Simulation summary

Q: What does LAK on r²SCAN geometries give for a Ga atom (with a share of the trapped electrons; neighbours O at 1.88, 1.91, 2.03 and 2.16 Å; nearest metal Ga at 2.44 Å; 1.58 Å from the defect) at an O vacancy (charge 0; the missing O was bonded to 1 In and 2 Ga; nearest metals Ga at 1.6 Å, Ga at 1.8 Å, In at 2.5 Å, Ga at 3.0 Å and Zn at 3.2 Å) in In-Ga-Zn oxide (amorphous, 1:3:2 metal atomic ratio) (remark: such values missed their lab check; a learned potential made the glass)?
A: The ⁷¹Ga quadrupolar coupling constant C_Q is -16.0 MHz and the asymmetry parameter of the nuclear quadrupole interaction is 0.53.

Task: estimate the HSE06 on r²SCAN geometries result for a Ga atom (bonded to 4 O; 2.91 Å from the defect) at an O vacancy holding one H (charge -1; as H on metal; the missing O was bonded to 2 In and 2 Zn; nearest metals In at 1.4 Å, In at 2.3 Å, Zn at 2.4 Å, Zn at 3.1 Å and Zn at 3.1 Å) in In-Ga-Zn oxide (amorphous, 2:1:3 metal atomic ratio) (remark: such values missed their lab check; a learned potential made the glass; it may ionize in a larger cell; metals trap two of the electrons, and in HSE06 such forms are almost never as stable as charge +1).
Answer: ⁷¹Ga quadrupolar coupling constant C_Q 20.2 MHz

Q: What does HSE06 on r²SCAN geometries give for a Ga atom (bonded to 4 O; 2.86 Å from the defect) at an O vacancy holding one H (charge +1; as H on metal; the missing O was bonded to 2 Ga and 1 Zn; nearest metals Ga at 1.7 Å, Zn at 2.0 Å, Ga at 2.9 Å, Zn at 3.1 Å and Ga at 3.4 Å) in amorphous gallium zinc oxide with an atomic Ga:Zn ratio of 1:5 (remark: such values missed their lab check; a learned potential made the glass)?
A: The ⁷¹Ga quadrupolar coupling constant C_Q is -19.1 MHz.

Q: What does DFT-r2SCAN give for a Ga atom (bonded to 4 O; 3.78 Å from the defect) at an O vacancy holding one H (charge -1; as H on metal; the missing O was bonded to 1 In, 2 Ga and 1 Zn; nearest metals Zn at 2.1 Å, In at 2.2 Å, Ga at 2.2 Å, Ga at 2.8 Å and Zn at 3.1 Å) in In-Ga-Zn oxide (amorphous, 1:4:1 metal atomic ratio) (remark: such values missed their lab check; a learned potential made the glass; it may ionize in a larger cell; metals trap two of the electrons, and in HSE06 such forms are almost never as stable as charge +1)?
A: The ⁷¹Ga quadrupolar coupling constant C_Q is -5.0 MHz and the asymmetry parameter of the nuclear quadrupole interaction is 0.24.